DFT results

transition-state theory on rev-vdW-DF2//r2SCAN+rVV10 (no better than guessing on published processes) run on adsorbate-free TiN(100) paired with non-crystalline SiO2 bearing 4.1 OH per square nanometre, initial uptake of RuO4 after the inhibitor CF3COOH (100 Pa; a layer with a one-molecule gap in each cell wherever it stays), partial pressure of the precursor: 10 Pa (remark: this method missed its lab check on sticking probabilities; first steps on ideal surfaces, not a film's selectivity; one patch of a glass that a learned potential made; the limits are for a further step that takes 1 s or no time; the slab has a lower form; this approach missed its lab check on selectivity; uptake on TiN(100) is rough) finished: lower limit of log10 of the uptake rate on TiN(100) over that on SiO2 (150 °C) = 12.2, lower limit of log10 of the uptake rate on TiN(100) over that on SiO2 (250 °C) = 10.7, lower limit of log10 of the uptake rate on TiN(100) over that on SiO2 (350 °C) = 9.6, upper limit of log10 of the uptake rate on TiN(100) over that on SiO2 (150 °C) = 24.7, upper limit of log10 of the uptake rate on TiN(100) over that on SiO2 (250 °C) = 23.1, upper limit of log10 of the uptake rate on TiN(100) over that on SiO2 (350 °C) = 21.9